First-principles data

compound, space group, system, functional, result
Y5AgSe8 (yttrium silver selenide), I-4, -, MS2, cell volume per atom 23 A^3/atom
ZrCrIr6 intermetallic, P4/mmm, -, DFT-r2SCAN, theoretical bandgap energy 0.0 eV
SnCd7Se4Te4, Pm, -, r²SCAN+rVV10, theoretical bandgap energy 0.0 eV
Sc5Ni, C2/m, at 2 GPa, DFT (LDA), cell volume per atom 19 A^3/atom